Calculated properties

| compound | case | theory | remark | result |
|---|---|---|---|---|
| dissociation step *CH2CH → *CH2 + *CH on the (211) facet of Ir | - | harmonic transition-state theory on r²SCAN+rVV10//rev-vdW-DF2 | the same calculation in rev-vdW-DF2 missed its lab check on barriers | log10 of the forward rate constant in s⁻¹ at 200 °C 0.8; log10 of the forward rate constant in s⁻¹ at 300 °C 2.9; log10 of the forward rate constant in s⁻¹ at 400 °C 4.4; 300 °C reverse rate constant per site at unit coverages, log10(k/s⁻¹) -0.2 |
| the reaction AlClI* → AlCl* + I* on Al/Rh-terminated RhAl(110) | - | harmonic transition-state theory on RPBE//rev-vdW-DF2 | a pose with a barely broken bond is lower; DFT didn't follow the whole path | log10 of the forward rate constant in s⁻¹ at 200 °C 11.9; log10 of the forward rate constant in s⁻¹ at 300 °C 12.0; log10 of the forward rate constant in s⁻¹ at 400 °C 12.0 |
| the reaction Co(cyclo[CCHCHCHCH])* → Co* + cyclo[CCHCHCHCH]* on Co/Si-terminated CoSi(100) | - | harmonic transition-state theory on RPBE//rev-vdW-DF2 | no saddle was found on the path | log10 of the forward rate constant in s⁻¹ at 200 °C -3.8; log10 of the forward rate constant in s⁻¹ at 300 °C -0.5; log10 of the forward rate constant in s⁻¹ at 400 °C 1.9; 300 °C reverse rate constant per site at unit coverages, log10(k/s⁻¹) 10.7 |
| the reaction CH3N(CH3)CH2C(CH2)O* → CH3N(CH2)CH2C(CH2)O* + H* on Cu(111) | - | harmonic transition-state theory on r²SCAN+rVV10//rev-vdW-DF2 | the same calculation in rev-vdW-DF2 missed its lab check on barriers | log10 of the forward rate constant in s⁻¹ at 200 °C 0.4; log10 of the forward rate constant in s⁻¹ at 300 °C 2.8; log10 of the forward rate constant in s⁻¹ at 400 °C 4.5; 300 °C reverse rate constant per site at unit coverages, log10(k/s⁻¹) 7.3 |
| MoCl5 + Si → MoCl4 + SiCl reaction with all species adsorbed on Mo(321) | - | harmonic transition-state theory on RPBE//rev-vdW-DF2 | the barrier may be far too high, as the path may not begin at the reactant's lowest pose; only an estimate, as no saddle converged | common logarithm of the rate constant of the forward reaction in s⁻¹ per site, at 200 °C and unit coverages -8.5; common logarithm of the rate constant of the forward reaction in s⁻¹ per site, at 300 °C and unit coverages -4.6; common logarithm of the rate constant of the forward reaction in s⁻¹ per site, at 400 °C and unit coverages -1.9; 300 °C reverse rate constant per site at unit coverages, log10(k/s⁻¹) -6.2 |
| the reaction SiCl2* → SiCl* + Cl* on Ni(111) | - | harmonic transition-state theory on rev-vdW-DF2 | this method missed its lab check on barriers | log10 of the forward rate constant in s⁻¹ at 200 °C 11.2; log10 of the forward rate constant in s⁻¹ at 300 °C 11.4; log10 of the forward rate constant in s⁻¹ at 400 °C 11.5; 300 °C reverse rate constant per site at unit coverages, log10(k/s⁻¹) 6.8; log10 of the reaction probability per incident gas molecule at 300 °C 0.0 |
| dissociation of adsorbed Rh(CH2CHCH2)3 into adsorbed Rh(CH2CHCH2)2(CH2CHCH) and H on H-precovered Rh(111) (12.7 H atoms per nm²) | 1.57 nm² cell | harmonic transition-state theory on RPBE//rev-vdW-DF2 | may be too fast, as any rise to the separated fragments isn't counted; the reactant is unbound in this method, so this means little | log10 of the forward rate constant in s⁻¹ at 200 °C 6.8; log10 of the forward rate constant in s⁻¹ at 300 °C 7.8; log10 of the forward rate constant in s⁻¹ at 400 °C 8.5 |
| reaction ring-C6* → chain-C6* on Al/Ir-terminated IrAl(110) | chain-C6: a chain of bare carbon atoms, ring-C6: a ring of bare carbon atoms | harmonic transition-state theory on rev-vdW-DF2 | this method missed its lab check on barriers | log10 of the forward rate constant in s⁻¹ at 200 °C 6.8; log10 of the forward rate constant in s⁻¹ at 300 °C 8.0; log10 of the forward rate constant in s⁻¹ at 400 °C 8.8; log10 of the reverse rate constant in s⁻¹ at 300 °C -1.2 |